First-principles data

In2GaBr3 (Immm, no. 71)
functional: r2SCAN+rVV10
electron effective mass along a: 0.24 m_0
electron effective mass along c: 0.33 m_0
electron effective mass m_e* along the b direction: 0.33 m_0